Computed values

Calculations on the etch step (*O)Si(OH)3 + H2O(g) + H2O(g) → *OH + H2O(g) + Si(OH)4(g) (H2O breaking the last Si-O back bond, with a second H2O as the proton's relay; once the site has reacted with 2 H2O) on amorphous SiO2 with 1.4 free OH per nm² (at the Si that starts bonded to O at 1.62, O at 1.63, O at 1.63 and O at 1.64 Å, whose 1.64 Å bond breaks, 1.45 nm² cell) with transition-state theory on r2SCAN+rVV10 (remark: this method missed its lab check on barriers; a higher saddle may lie on the way; one patch of a glass that a learned potential made; one site of one small amorphous model; the barrier may be largely the molecule's release from another site; the products lie above the transition state; the surface is metastable, as it has a lower form) yield a log₁₀[k(25 °C)/s⁻¹] for reaction from the adsorbed complex of -24.8, a log₁₀[k(250 °C)/s⁻¹] for reaction from the adsorbed complex of -8.5 and a log₁₀[k(600 °C)/s⁻¹] for reaction from the adsorbed complex of 0.2.